r2SCAN meta-GGA predicts that V2Ru3Ir in P2/m has an absolute value of the nuclear quadrupole coupling constant of iridium of 222 MHz and a highest ν_NQR(Ir) of 111 MHz. r2SCAN+SOC gives Co2Rh3Pt3 in Pmmm a magnetic anisotropy constant K of 1.42 MJ/m³, a magnetic anisotropy energy (MAE) of 0.49 meV per magnetic atom, a magnetic anisotropy field HK of 5.1 T, a magnetic hardness parameter of 1.91 and an upper limit of the energy product of 97 kJ/m³. r2SCAN+U shifted to the HSE06 gap gives Li2Mn(AsO4)(CO3) in P2_1/m a direct absorption edge (α = 10 μm⁻¹) of 4.66 eV. r2SCAN meta-GGA predicts that SmNpN2Te in P21/m (remark: 4f levels left out) has a calculated energy gap including spin-orbit interaction of 0.06 eV. r2SCAN+rVV10 with HSE06 band edges gives the HfGeTe4(010)/SnS(100) heterojunction (remark: this method missed its lab check) a conduction band lineup (HfGeTe4 measured from SnS) of -0.39 eV. r2SCAN with HSE06 band edges predicts that the V_{Nb} defect in triclinic bismuth niobate (2i, frac. coords. 0.26 0.67 0.18, growth conditions minimizing the defect's E_form) (remark: further charges may be stable) has a formation energy (charge -1, Fermi level at VBM) of 6.42 eV, a formation energy (charge -2, Fermi level at VBM) of 8.08 eV, a formation energy (charge -3, Fermi level at VBM) of 10.06 eV and a formation energy (charge -5, Fermi level at VBM) of 11.97 eV. revTPSS gives MgCu2 Laves phase a bulk modulus K of 106 GPa. In experiments on it, the bulk modulus is 89.4 GPa (Voigt average from measured stiffnesses). r2SCAN meta-GGA predicts that Zr2MnPt in P4/mmm has an elastic modulus c66 of 35.7 GPa. r2SCAN meta-GGA gives the 193Ir Mössbauer spectrum of Hf6Fe5Ir in Cmmm a Mössbauer quadrupole splitting of iridium of -1.13 mm/s, an iridium electric field gradient (Vzz) of -7.24 ×10²¹ V/m² and a quadrupole asymmetry parameter for iridium of 0.25. r2SCAN+rVV10 predicts that LiHg2GaCl4 in Fddd has an absolute value of the nuclear quadrupole coupling constant of mercury of 11.5 MHz and a highest ν_NQR(Hg) of 6.04 MHz. r2SCAN with HSE06 band edges gives Hf on Y's site in Y2(CN2)3 in R-3c a transition level ε(3−/−) measured down from the CBM of 0.20 eV. r2SCAN meta-GGA gives Sr2AuZnSn2 in P-6m2 a gold electric field gradient (Vzz) of 26.6 ×10²¹ V/m² and a quadrupole asymmetry parameter for gold of 0.00. r2SCAN+SOC gives NiPt in Cmm2 a magnetic anisotropy constant K of 0.87 MJ/m³, a magnetic anisotropy energy (MAE) of 0.14 meV per magnetic atom, a magnetic anisotropy field HK of 4.2 T, a magnetic hardness parameter of 2.01 and an upper limit of the energy product of 53 kJ/m³. r2SCAN meta-GGA gives PdAuSn2 in P-3m1 a gold electric field gradient (Vzz) of -18.0 ×10²¹ V/m² and a quadrupole asymmetry parameter for gold of 0.00. r2SCAN with HSE06 band edges predicts that the Mn_{Sn} defect in tin(II) oxysulfate in P-42_1c (8e site at (0.01, 0.16, 0.13), most favorable growth conditions for the defect) (remark: further charges may be stable) has a formation energy (charge +3, Fermi level at VBM) of -1.51 eV, a formation energy (charge +2, Fermi level at VBM) of -1.02 eV, a formation energy (charge +1, Fermi level at VBM) of -0.65 eV and a formation energy (charge 0, Fermi level at VBM) of 0.69 eV. r2SCAN+rVV10 with HSE06 band edges gives Tl(0001) in contact with SiO2(111) (α-cristobalite structure) an Ec − EF at the interface of 1.79 eV.